r2SCAN on r2SCAN+rVV10 geometries gives an isolated slab with 6 metal-atom layers built from bulk P21/c HfO2 in the (001) orientation (1 Ce_Hf in a bare 2×1 cell of 53 Å², dopants in the first cation layer) (remark: the same calculation in r2SCAN+rVV10 missed its lab check) a segregation energy of Ce from the film's middle, negative if favorable of -1.360 eV per Ce.
DFT-r2SCAN gives a zirconium dopant on an aluminum site (ZrAl) in ordered AlSb0.125As0.875 in F-43m (ordered alloy, 16e Wyckoff site, 4-fold As coordination, average bond length 2.48 Å) a number of unpaired electrons in the +1 charge state of 0.0 and a number of unpaired electrons in the 0 charge state of 1.
PBEsol ΔSCF on r2SCAN+rVV10 geometries gives a surface O atom (bonded to H and Si, and to Ga of the adsorbate; donating an H bond to O; 0.1 Å below the adsorbate-free surface's top heavy atom) beside the adsorbed product of the step O-Ga(NMe2)2* + H → O-Ga(NMe2)(NMeCH2)* + H2 (earlier: Ga(NMe2)3 monomer binds at O-H and loses NMe2 as HNMe2) on hydroxylated α-cristobalite SiO2(101) (single silanols, 4.9 OH/nm²) (surface coverage 0.61 nm⁻²) (remark: its lab check passed, but had no case like this; the product may have lower forms) an O 1s binding energy (referenced to the vacuum level of the adsorbate-free surface, calibrated to one measured line) of 539.53 eV and a XPS chemical shift of O 1s from the substrate component of 1.59 eV.
r2SCAN + one-dimensional multiphonon theory with HSE06 coupling gives Ru on Ga's site in CuAu-I ordered InGaAs2 in P-4m2 (net spin 0 μB at charge +1 and 1 μB at charge 0) (remark: one charge would lose its carrier to a band; such values missed their lab check badly, and real capture can be far faster) a hole capture cross section by direct multiphonon emission at 300 K for the defect in charge state 0 of 2.5e-15 cm².
HSE06-D3(BJ)//r2SCAN+rVV10 gives the reaction La* + 3 Cl* + 3 CH3SH(g) → La vacancy + La(SCH3)3(g) + 3 HCl(g) at a top La atom (originally bonded to 8 Cl) on LaCl3(10-10) surface (A = 1.96 nm² per surface cell) (remark: r2SCAN+rVV10 missed its lab check on which materials etch) an overall reaction energy per removed atom of 7.58 eV.
RPBE ΔSCF on r2SCAN+rVV10 geometries predicts that a surface Pt atom (bonded to 9 Pt, and to N of the adsorbate; 0.1 Å above the adsorbate-free surface's top heavy atom; one of 2 alike) beside the adsorbed product of the step NH3 → NH2* + H* (NH3 dissociates at a bond to H) on clean Pt(111) (surface coverage 0.94 nm⁻²) (remark: the program warned about the relaxation's electronic state; the product may have lower forms) has a Pt 4f7/2 binding energy (referenced to the Fermi level, calibrated to one measured line) of 71.33 eV and a XPS chemical shift of Pt 4f7/2 from the substrate component of 0.26 eV.
r2SCAN+rVV10 gives the reaction Zn-O + H2 → Zn-H + H-O of one molecule with one Zn-O bond in Zn2SiO4 glass (for a single typical 1.87 Å bond, target Zn 4-fold coordinated by O, leaving O attached to 1 Si and 2 Zn at 111° and 127° to the bond) (remark: barely checked against measurements; a learned potential made the glass; probably about 0.2 eV too low, to judge by coupled cluster on molecules; the search is unsure in glasses with a metal; reducing the cations instead may be far more favourable) an energy of the transition state with respect to the separated reactants (free molecule and glass) of 1.57 eV and an energy barrier relative to the most stable pre-reaction complex at the bond of 1.67 eV.
DFT-r2SCAN predicts that an O atom (neighbours Ga at 1.82 Å (which has 4 O), Ga at 1.89 Å (5 O), Zn at 2.02 Å (4 O); 2.53 Å from the defect) at an O vacancy holding one H (charge +1; as H on metal; the missing O was bonded to 2 Ga and 1 Zn; nearest metals Ga at 1.8 Å, Ga at 2.2 Å, Zn at 2.4 Å, Ga at 2.9 Å and Ga at 3.1 Å) in amorphous Ga-Zn-O with Ga:Zn = 5:1 (remark: such values missed their lab check; a learned potential made the glass) has an electric quadrupole coupling constant C_Q of the O-17 nucleus of 5.00 MHz and an EFG asymmetry parameter η of 0.68.
DD-PBE0 gives one F atom replacing one O atom in amorphous In-Ga-Zn oxide (In:Ga:Zn atomic ratio 1:4:1) (O site, originally CN = 3 with r(O–Ga) = 1.81, 1.91 Å and r(O–In) = 2.12 Å) (remark: a learned potential made the glass; not checked against measurements; one site in one model) a Fermi level, counted upwards from the conduction band minimum, at which the ion takes two electrons and parts into a neutral O vacancy and a distant ion (charge +1) of 0.16 eV.
PBE0-D3(BJ)//ωB97X-D3(BJ) predicts that the gas-phase dissociative ionization e⁻ + InMe2(iPr-amd) → InMe(iPr-amd) + CH3⁺ + 2 e⁻ (iPr-amd: N,N'-diisopropylacetamidinato) (remark: not checked against measurements) has a thermochemical reaction threshold ΔE(0 K) of 12.70 eV.
HSE06 (relaxed in HSE06) predicts that O_i defect in amorphous In-Ga oxide, cation ratio In:Ga = 1:1 (where the defect of charge 0 is a peroxide species, first O coordinated to Ga at 1.90 Å and In at 2.18 and 2.53 Å, second to In at 2.13 and 2.43 Å) (remark: a learned potential made the glass; not checked against measurements, and a related check on crystals missed; the RPA puts such levels lower in energy; one site in one model) has a trap depth Ec − Et (0/2-) of 1.16 eV.
r2SCAN+rVV10 predicts that the band of the N-C stretch of CH3 bonded to N (mixed with the N-C stretch of CH2 bonded to C and N; C-C stretch of CH3 bonded to C; the higher in wavenumber of 2 such; one mode per cell) at the reacting site after the step O-H* + Hf(NEtMe)4 → O-Hf(NEtMe)3* + HNEtMe on OH/H-terminated Si(100)-(2×1) (one of each per dimer, all OH on the same side of the dimer row) (A_cell = 1.2 nm²) (remark: the product may have lower forms) has a harm. freq. of 1142 1/cm.
DFT-HSE06 gives a titanium dopant on a hafnium site paired with a carbon dopant on an oxygen site (TiHf–CO) in ordered Hf0.5Zr0.5O2 in Pc (polar orthorhombic phase, Hf and Zr in alternate (001) planes, charge +1, spin 1/2, on the O site with 2 Hf and 1 Zr at a mean 2.11 Å, about C1 symmetry, nucleus: O with 2 Hf at 2.12 to 2.24 Å and 2 Zr at 2.15 to 2.24 Å, 4.75 Å from the atom with the most spin) (remark: this charge is never the stable one) a p contribution to the site's PAW-sphere spin magnetisation of 0.006 electrons.
TASK on r2SCAN+rVV10 geometries predicts that a short-circuited TaN(111)/Hf0.5Zr0.5O2(001)/TaN(111) capacitor with a polar Pca2_1 film and Ta-terminated electrodes (thickness 8 cation planes, ordered alloy, NaCl-type TaN strained to the film, abrupt single-domain model, cubic fluorite as the polarization reference, top interface with 1/2 additional O per outermost cation, polarization up (toward the top)) (remark: the same calculation in HSE06 missed its lab check; an electrode reconstructed) has an electron injection barrier at the electrode from which the polarization points away of 1.27 eV, an electron injection barrier at the electrode to which the polarization points of 1.36 eV, a Schottky barrier for holes ΦBp (P away from the contact) of 4.08 eV and a Schottky barrier for holes ΦBp (P toward the contact) of 4.00 eV.
DFT-r2SCAN gives (100) cleavage through a layer of substitutional Al on Ti sites in titanium nitride in Fm-3m (1 Al per 4 primitive 2D cells (2.79 nm⁻²), neutral cell, cleavage plane between layers 2.12 Å apart, both faces expose Ti and N) an unrelaxed separation energy at an opening displacement of 0.25 Å of 0.478 J/m^2, an unrelaxed separation energy at an opening displacement of 0.38 Å of 0.885 J/m^2, an unrelaxed separation energy at an opening displacement of 0.45 Å of 1.108 J/m^2, an unrelaxed separation energy at an opening displacement of 0.65 Å of 1.704 J/m^2, an unrelaxed separation energy at an opening displacement of 0.9 Å of 2.301 J/m^2 and an unrelaxed separation energy at an opening displacement of 1.4 Å of 2.981 J/m^2.
r2SCAN ΔSCF on r2SCAN+rVV10 geometries gives a Cl atom (in CH2AlCl; bonded to Al) of reacted AlMe2Cl (split into CH2AlCl (on C), CH3 (on C) and H (on C)) on bare diamond(100), with symmetric dimers (2×1) (coverage 0.99 per nm²) (remark: not checked against measurements; other products may be lower) a Cl 2p3/2 core-electron binding-energy shift relative to molecular dimethylaluminium chloride in the gas phase, Cl bound to Al of -0.09 eV, an initial-state part of the Cl 2p3/2 shift (relative to Cl bonded to Al in gaseous AlMe2Cl) of 1.26 eV and a final-state (screening) part of the Cl 2p3/2 shift (relative to Cl bonded to Al in gaseous AlMe2Cl) of -1.35 eV.